- Pd2Co2Ni2Ge3 in #38: DFT-r2SCAN volume per atom 13.1 Å^3/atom
- W3MoS7Se in #6, two-dimensional crystal, 2-layer: r2SCAN+D3(BJ) energy of cleavage 0.47 J/m^2
- TaMn2Ge in #123: DFT-r2SCAN E_form -0.04 eV per atom
- Sc6C2Bi3(101) in #139, film thickness 13.0 Å: HSE12s vacuum work function 3.07 eV
- GaGeSb in #164, neutral Sb-on-Ge antisite, calculated in a cell of 24 atoms: rVV10 mean density of states in a window of roughly ±0.4 eV centred on EF 0.175 states/eV per atom
- Ti3NbC2N2(11-20) in #160, film thickness 7.6 Å: DFT-HSE06 vacuum work function 3.36 eV
- ordered MgIn0.8Al0.2(101) in #123, film thickness 9.4 Å: r2SCAN+SOC (remark: doubtful) mean density of states in a window of roughly ±0.2 eV centred on EF 0.443 states/eV per atom
- Ca3Hg2As4 in #12: DFT-HSE06 volume per atom 24.2 Å^3/atom
- KB2SbO6 in #148, neutral Li interstitial, pure-element reservoirs, 40-atom supercell: BLYP (remark: doubtful: it includes the strain energy of another functional's geometry) energy of formation -1.20 eV
- KNa2CrO4(100) in #121, film thickness 11.5 Å: HISS electron affinity 3.40 eV
- CoNi5Cu4 in #123: DFT (LDA) mean density of states in a window of roughly ±0.4 eV centred on EF 1.329 states/eV per atom, spin polarisation near the Fermi level -18.62 %, max. atomic spin moment ms 1.546 Bohr magnetons
- L12 CrPt3 in Pm-3m, Ag substituting for Cr, 1 in 8: BLYP mean density of states in a window of roughly ±0.4 eV centred on EF 1.155 states/eV per atom, spin polarisation near the Fermi level 49.07 %, max. atomic spin moment ms 2.938 Bohr magnetons